First-principles data

formula & symmetry & case & functional & remark & result \\
\hline
diffusion of the interstitial H along the coincidence interface of Al3Sc(111) with Ru(0001) & - & heterointerface cell of 3:13 surface cells at 16.1°, Ru lattice strained to fit by 2.7% and 2.7% & RPBE & the same calculation in r2SCAN missed its lab check; an idealized interface & energy barrier to migration along [10-1] 0.36 eV; energy barrier to migration along [-12-1] 0.36 eV; minimum migration barrier over directions, relative to the bulk value 0.21 eV; migration barrier in the easiest direction minus the bulk's, plus the segregation energy -0.40 eV \\
palladium silicide (Pd2Si) & P-62m & La diffusion via vacancies, on the Pd sublattice, in a pair with one Pd vacancy & RPBE on r²SCAN geometries & not checked against measurements; the whole cell distorts, so it may depend on the cell's size; activation energies built on it missed their lab check & in-plane migration barrier, (001) plane 1.30 eV; upper bound on the barrier to 3D long-range migration, Em 2.36 eV; highest transition-state energy among the impurity hops, referenced to the ground-state impurity–vacancy complex 1.24 eV \\
Au & Fm-3m & Rh migration by the vacancy mechanism, on Au's site, paired with a vacancy of Au & DFT (r2SCAN) & not checked against measurements & migration barrier in all three dimensions 1.35 eV; highest transition-state energy among the impurity hops, referenced to the ground-state impurity–vacancy complex 1.35 eV; vacancy–solute binding energy, positive for attraction 0.01 eV \\
dinickel silicide (Ni2Si) & Pnma & Ga diffusion via vacancies, substitutional on the Ni site, paired with a Ni vacancy, b < a < c setting & optB86b-vdW on r²SCAN geometries & not checked against measurements; activation energies built on it missed their lab check & activation energy for migration in the [010] direction 1.16 eV; upper bound on the barrier to 3D long-range migration, Em 1.34 eV; highest transition-state energy among the impurity hops, referenced to the ground-state impurity–vacancy complex 1.06 eV \\
Pt & Fm-3m & Ge migration by the vacancy mechanism, path: the lowest for long-range travel, on Pt's site, paired with a vacancy of Pt & RPBE & - & migration energy 0.75 eV \\
divanadium nitride (V2N) & P-31m & migration of the Ga interstitial & optB86b-vdW on r²SCAN geometries & not checked against measurements & in-plane migration barrier, (001) plane 1.60 eV; migration barrier in all three dimensions 2.74 eV; solution energy at the highest saddle point, relative to bulk Ga 6.48 eV \\
Ti2CN & I4_1/amd & migration of the Pt interstitial, ordered alloy & PBEsol on r²SCAN geometries & not checked against measurements & activation energy for migration in the [100] direction 1.38 eV; migration barrier in all three dimensions 1.56 eV; solution energy at the highest saddle point, relative to bulk Pt 10.60 eV; ΔE (true interstitial − most stable form, on a host atom's site) 1.02 eV; migration barrier for purely interstitial diffusion, without occupying a host lattice site 0.36 eV \\
titanium monosilicide (TiSi) & Pnma & migration of the Mn interstitial, b < c < a & PBEsol on r²SCAN geometries & not checked against measurements & activation energy for migration in the [010] direction 1.27 eV; migration barrier in all three dimensions 2.00 eV; solution energy at the highest saddle point, relative to bulk Mn 3.97 eV \\
CuAu-I ordered InGaAs2 & - & migration of the Ca interstitial, an ordered alloy, path: the lowest for long-range travel within one plane, charge +2 & DFT (PBEsol) & not checked against measurements & migration energy 1.16 eV \\
titanium silicon carbide (Ti3SiC2) & P6_3/mmc & Sc diffusion via vacancies, on the Si sublattice, in a pair with one Si vacancy & RPBE on r²SCAN geometries & not checked against measurements; activation energies built on it missed their lab check & in-plane migration barrier, (001) plane 0.89 eV; highest transition-state energy among the impurity hops, referenced to the ground-state impurity–vacancy complex 0.89 eV \\
cubic diamond (carbon) & - & diffusion of C-site In via C vacancies, path: the lowest for long-range travel, charge -2 & DFT (r2SCAN) & depends on the cell's size & migration energy 10.03 eV \\
diffusion of the pair of substitutional Mg and a vacancy on Ni sites along the (110) twin boundary in MnP-type NiSi & - & - & RPBE & not checked against measurements; the defect's lowest form includes an antisite, and might come apart; a path might leave an antisite behind & energy barrier to migration along [001] 1.95 eV; energy barrier to migration along [1-10] 1.95 eV; minimum migration barrier over directions, relative to the bulk value -0.12 eV; migration barrier in the easiest direction minus the bulk's, plus the segregation energy -1.56 eV \\
diffusion of the pair of substitutional Sb and a vacancy on Si sites along the Σ3 (111)[1-10] symmetric tilt grain boundary in fluorite NiSi2 & - & - & DFT (r2SCAN) & not checked against measurements & energy barrier to migration along [1-10] 2.21 eV; energy barrier to migration along [11-2] 2.21 eV; minimum migration barrier over directions, relative to the bulk value 0.62 eV; migration barrier in the easiest direction minus the bulk's, plus the segregation energy 0.52 eV \\
boundary diffusion of the substitutional-Nb/Ni-site-vacancy pair along the Σ3 (112) symmetric tilt boundary with [1-10] tilt axis in CsCl-type NiAl & - & - & RPBE & not checked against measurements; a path might leave an antisite behind; may depend on the cell's width; a lower path may exist & energy barrier to migration along [1-10] 2.43 eV; minimum migration barrier over directions, relative to the bulk value 0.07 eV; migration barrier in the easiest direction minus the bulk's, plus the segregation energy -0.68 eV \\
diffusion of the interstitial F along the coincidence interface of Al-terminated θ-CuAl2(001) with O-terminated α-quartz SiO2(0001) & - & 3:5 surface unit cells, twist angle 15°, in-plane strain in SiO2 of 3.5% and -0.4% & DFT (PBEsol) & the same calculation in r2SCAN missed its lab check; an idealized interface & energy barrier to migration along [010] 1.71 eV; energy barrier to migration along [-100] 1.71 eV; minimum migration barrier over directions, relative to the bulk value 1.47 eV; migration barrier in the easiest direction minus the bulk's, plus the segregation energy -0.31 eV \\
diffusion of the interstitial H along the coincidence interface of Si-terminated CoSi2(111) with N-terminated WC-type TaN(0001) & - & 7:12 surface unit cells, twist angle 10.9°, in-plane strain in TaN of -2.2% and -2.2% & DFT (r2SCAN) & this method missed its lab check; an idealized interface; a lower structure may exist; the clean interface may be only metastable & energy barrier to migration along [-101] 1.20 eV; energy barrier to migration along [1-21] 1.20 eV; minimum migration barrier over directions, relative to the bulk value 0.99 eV; migration barrier in the easiest direction minus the bulk's, plus the segregation energy 0.08 eV \\
Ru2Al3 & I4/mmm & La diffusion via vacancies, on the Al sublattice, in a pair with one Al vacancy & optB86b-vdW on r²SCAN geometries & not checked against measurements; activation energies built on it missed their lab check & in-plane migration barrier, (001) plane 2.38 eV; upper bound on the barrier to 3D long-range migration, Em 4.29 eV; highest transition-state energy among the impurity hops, referenced to the ground-state impurity–vacancy complex 2.38 eV \\
niobium disilicide (NbSi2) & P6_222 & migration of the Pt interstitial & optB86b-vdW on r²SCAN geometries & not checked against measurements & activation energy for migration in the [100] direction 1.55 eV; migration barrier in all three dimensions 1.89 eV; solution energy at the highest saddle point, relative to bulk Pt 3.77 eV \\
diffusion of the pair of substitutional S and a vacancy on Si sites along the (112)[1-10] symmetric tilt grain boundary in C11b MoSi2 & - & - & DFT (PBEsol) & not checked against measurements & energy barrier to migration along [1-10] 2.40 eV; energy barrier to migration along [11-1] 3.23 eV; minimum migration barrier over directions, relative to the bulk value 1.28 eV; migration barrier in the easiest direction minus the bulk's, plus the segregation energy -1.07 eV \\
tungsten disilicide (WSi2) & I4/mmm & migration of the Fe interstitial & PBEsol on r²SCAN geometries & not checked against measurements; a lower path may be missing & activation energy for migration in the [001] direction 3.05 eV; migration barrier in all three dimensions 3.30 eV \\
titanium trialuminide (TiAl3) & I4/mmm & Sc diffusion via vacancies, on the Al sublattice, in a pair with one Al vacancy & RPBE on r²SCAN geometries & not checked against measurements; an upper bound; activation energies built on it missed their lab check & in-plane migration barrier, (001) plane 1.69 eV; upper bound on the barrier to 3D long-range migration, Em 2.23 eV; highest transition-state energy among the impurity hops, referenced to the ground-state impurity–vacancy complex 0.85 eV \\
tantalum nitride (TaN) & P-62m & Li diffusion via vacancies, on the Ta sublattice, in a pair with one Ta vacancy & PBEsol on r²SCAN geometries & not checked against measurements; a structure wasn't relaxed in its final electronic state; activation energies built on it missed their lab check & in-plane migration barrier, (001) plane 4.17 eV; upper bound on the barrier to 3D long-range migration, Em 4.57 eV; highest transition-state energy among the impurity hops, referenced to the ground-state impurity–vacancy complex 1.31 eV \\
W2C & P-31m & Pt migration by the interstitial mechanism & PBEsol on r²SCAN geometries & not checked against measurements & in-plane migration barrier, (001) plane 1.63 eV; migration barrier in all three dimensions 2.86 eV; solution energy at the highest saddle point, relative to bulk Pt 6.15 eV \\
vanadium aluminum carbide (V2AlC) & P6_3/mmc & migration of the Cd interstitial & PBEsol on r²SCAN geometries & not checked against measurements & in-plane migration barrier, (001) plane 0.21 eV; upper bound on the barrier to 3D long-range migration, Em 7.94 eV; solution energy at the highest saddle point, relative to bulk Cd 4.83 eV \\
TiSi2 & Cmcm & Hf migration by the vacancy mechanism, on Ti's site, paired with a vacancy of Ti, axes a < c < b & RPBE on r²SCAN geometries & not checked against measurements; activation energies built on it missed their lab check & activation energy for migration in the [001] direction 5.14 eV; upper bound on Em for in-plane migration in (010) 5.80 eV; highest transition-state energy among the impurity hops, referenced to the ground-state impurity–vacancy complex 5.14 eV \\
cubic boron nitride & - & diffusion of B-site Be via B vacancies, path: the lowest for long-range travel, charge -4 & DFT (r2SCAN) & the pair may not be bound; not checked against measurements & migration energy 3.51 eV; pressure derivative of the migration barrier, dE_m/dP 0.9 Å^3; minimum ∂Em/∂ε_biax over orientations, (001) plane, tensile strain positive -145 meV/%; dE_m/dε for in-plane biaxial strain, (001) plane (ε > 0 in tension, max. over orientations) 124 meV/%; min. dE_m/dε over orientations (uniaxial stress ∥ [110], tensile ε > 0) -99 meV/%; max. dE_m/dε over orientations (uniaxial stress ∥ [110], tensile ε > 0) 71 meV/% \\
purple plague (AuAl2) & Fm-3m & K diffusion via vacancies, on the Al sublattice, in a pair with one Al vacancy & RPBE on r²SCAN geometries & not checked against measurements; activation energies built on it missed their lab check & migration barrier in all three dimensions 1.12 eV \\
niobium carbide (NbC) & Fm-3m & Re diffusion via vacancies, on the Nb sublattice, in a pair with one Nb vacancy & RPBE on r²SCAN geometries & not checked against measurements; the ideal crystal is unstable in this method; activation energies built on it missed their lab check & migration barrier in all three dimensions 4.28 eV; highest transition-state energy among the impurity hops, referenced to the ground-state impurity–vacancy complex 3.55 eV \\
Ti2AlN & P6_3/mmc & Rh diffusion via vacancies, on the Al sublattice, in a pair with one Al vacancy & optB86b-vdW on r²SCAN geometries & not checked against measurements; activation energies built on it missed their lab check & in-plane migration barrier, (001) plane 0.80 eV; highest transition-state energy among the impurity hops, referenced to the ground-state impurity–vacancy complex 0.68 eV \\
ZrSi2 & Cmcm & Zn migration by the interstitial mechanism, axes c < a < b & DFT (r2SCAN) & not checked against measurements & in-plane migration barrier, (010) plane 1.53 eV; upper bound on the barrier to 3D long-range migration, Em 4.30 eV; solution energy at the highest saddle point, relative to bulk Zn 3.57 eV \\
IrSi & Pnma & Pt migration by the vacancy mechanism, on Ir's site, paired with a vacancy of Ir, axes b < a < c & PBEsol on r²SCAN geometries & not checked against measurements; an upper bound; activation energies built on it missed their lab check & activation energy for migration in the [010] direction 3.15 eV; upper bound on the barrier to 3D long-range migration, Em 3.28 eV; highest transition-state energy among the impurity hops, referenced to the ground-state impurity–vacancy complex 2.79 eV \\
ScAl & Pm-3m & Si diffusion via vacancies, starting from an Si_Sc–V_Sc pair, whose minimum-energy arrangement puts Si on the Al sublattice & optB86b-vdW on r²SCAN geometries & not checked against measurements; the whole cell distorts, so it may depend on the cell's size; activation energies built on it missed their lab check & migration barrier in all three dimensions 1.27 eV; highest transition-state energy among the impurity hops, referenced to the ground-state impurity–vacancy complex 1.42 eV \\